Calculated properties

Q: What does LAK on r2SCAN geometries give for an O atom (bonded to 3 Ga; 2.63 Å from the defect) at an O vacancy holding one H (charge +1; as H on metal; the missing O was bonded to 1 Ga and 2 Zn; nearest metals Ga at 1.7 Å, Zn at 2.2 Å, Zn at 2.3 Å, Ga at 3.2 Å and Ga at 3.4 Å) in amorphous InGaZnO4 (remark: such values missed their lab check; a learned potential made the glass)?
A: The quadrupole coupling C_Q of ¹⁷O is 3.59 MHz.